Computed values

According to PBEsol, Al₄Bi₃GaO₁₂ [R3, #146] has an atomic volume of 10.6 Å3/atom. According to PBEsol, YInH6O6 [P-6] has an atomic volume of 8.4 Å3/atom. At the r2SCAN+rVV10 level, PbYPI₂ [P6̄m2, #187] shows an atomic volume of 42.9 Å3/atom. At the PBEsol level, AuCdSb [P4/nmm, #129] shows an atomic volume of 24.6 Å3/atom. At the SevenNet-0 (machine-learned potential) level, Cs2YAuCl6 [Fm-3m] shows an atomic volume of 32.1 Å3/atom. According to EAM (force field), Cu₃Ni₂ [R3̄m, #166] (+3% strain applied along the [0001] axis) has an atomic volume of 11.7 Å3/atom. According to r²SCAN, GeSiO₄ [I4̄, #82] (+2.4% biaxial strain parallel to (110)) has an atomic volume of 15.9 Å3/atom. According to PBE+D3(BJ), PdSeTe [P3m1] has an atomic volume of 21.4 Å3/atom. According to PBE, ZrRuC [P-62m] has an atomic volume of 12.7 Å3/atom. According to PBE, Cr₃W₂Ta₃N₄ [P4mm, #99] (+1.2% biaxial strain parallel to (001)) has an atomic volume of 11.6 Å3/atom. According to PBE+D3(BJ), Mo₂W₂S₇Se [Pm, #6] (-1.6% biaxial strain parallel to (001)) has an atomic volume of 17.2 Å3/atom. According to LDA, Ge5Si3 [R3m] has an atomic volume of 21.6 Å3/atom.